First-principles data

With r2SCAN+rVV10, we obtain for KAlGe3O8 (space group P42/m) a mean atomic volume of 10.3 Å³ per atom.

Calculations on Co1 Cr1 Li2 O4 (space group R-3m) with r2SCAN+U yield a mean atomic volume of 8.3 Å³ per atom.

Calculations on β-NaAlO2 with DD-r2SCANH yield a DD-r2SCANH minimum direct gap minus fundamental gap of 0.06 eV.

With DFT (PBE), we obtain for Au3 Y1 (space group Pm-3m) a density of 13.66 g/cm³, a formation energy with respect to competing phases of 170 meV atom⁻¹, an E_coh per atom of 3.89 eV per atom and a N(EF) of 0.50 per eV per atom.

In experiments on F2 Mn1 (rutile, P42/mnm), the band gap is 9.0 eV. Calculations on F2 Mn1 (space group Fd-3m) with r2SCAN+U yield a calculated electronic band gap of 4.50 eV.

In experiments on Br4 Nb1 (phase not stated), the density is 4.72 g/cm³. Calculations on Br4 Nb1 (space group Cc) with r2SCAN+D4 yield a density of 4.74 g/cm³ and a formation energy with respect to competing phases of 47 meV atom⁻¹.

Calculations on Cs4 O11 Pu3 (space group C2/m) with DFT (r2SCAN) yield a heat of formation of -2.53 eV per atom.

With DFT (r2SCAN), we obtain for Al1 Cr1 Fe2 (space group Fm-3m) a mean atomic volume of 12.1 Å³ per atom.

Calculations on Mn1 O4 Tc1 (space group P2_1/c) with DFT (r2SCAN) yield a heat of formation of -1.83 eV per atom.

Calculations on LaAc3Fe4O12 (space group C2/m) with r2SCAN+U yield a heat of formation of -2.85 eV per atom.

Calculations on F6 Li1 Na2 Tl1 (space group R-3) with DFT (r2SCAN) yield a density of 4.78 g/cm³ and an E_coh per atom of 3.73 eV per atom.

With DFT (r2SCAN), we obtain for GdHg3 (space group Pm-3m) a density of 12.91 g/cm³, an E_coh per atom of 1.73 eV per atom and a N(EF) of 0.69 per eV per atom.